Calculated properties

| crystal | space group | functional | result |
|---|---|---|---|
| AcGaNpO6 | P312 | DFT-r2SCAN | local magnetic moment on Np 1.03 Bohr magnetons; local magnetic moment on O -0.04 Bohr magnetons |
| cubic Pa3PuO8 | Pm-3m | DFT-r2SCAN | local magnetic moment on Pa 0.50 Bohr magnetons; local magnetic moment on Pu 4.45 Bohr magnetons |
| monoclinic FrCoVF6 | C2/m | r2SCAN+U | local magnetic moment on Co 2.63 Bohr magnetons |
| rhombohedral Zr2AgC | R-3m | DFT-r2SCAN | local magnetic moment on Zr 0.08 Bohr magnetons; local magnetic moment on Ag 0.07 Bohr magnetons |
| trigonal CoPt2O6 | P-31m | r2SCAN+U | local magnetic moment on Co 2.73 Bohr magnetons; local magnetic moment on Pt 0.23 Bohr magnetons; local magnetic moment on O 0.25 Bohr magnetons |
| tetragonal TiMnPd14 | P4/mmm | DFT-r2SCAN | local magnetic moment on Ti -0.14 Bohr magnetons; local magnetic moment on Mn 4.16 Bohr magnetons |
| monoclinic Ca8SnGe2 | C2/m | DFT-r2SCAN | local magnetic moment on Sn -0.10 Bohr magnetons |
| Co14NiIr | P4/mmm | DFT-r2SCAN | local magnetic moment on Ni 0.76 Bohr magnetons; local magnetic moment on Ir 0.72 Bohr magnetons |
| Nb6MnGa2 | P-62m | DFT-r2SCAN | local magnetic moment on Mn 1.27 Bohr magnetons |
| orthorhombic TaMn2Co3 | Cmmm | DFT-r2SCAN | local magnetic moment on Ta -0.26 Bohr magnetons |
| hexagonal Y2MnAl3 | P63/mmc | DFT-r2SCAN | local magnetic moment on Y -0.04 Bohr magnetons; local magnetic moment on Mn 3.79 Bohr magnetons; local magnetic moment on Al -0.05 Bohr magnetons |
| orthorhombic Fr2CmO3 | Cmc21 | DFT-r2SCAN | local magnetic moment on Cm 5.52 Bohr magnetons |
| cubic TiV2Rh | F-43m | DFT-r2SCAN | local magnetic moment on Ti 0.07 Bohr magnetons; local magnetic moment on Rh 0.10 Bohr magnetons |
| tetragonal La2Y4Ge3O2 | I4/mmm | DFT-r2SCAN | local magnetic moment on La 0.11 Bohr magnetons |
| Mg2VNi9 | P4/mmm | DFT-r2SCAN | local magnetic moment on V -0.24 Bohr magnetons |
| CsGaCrF6 | Imma | r2SCAN+U | local magnetic moment on Cr 3.14 Bohr magnetons |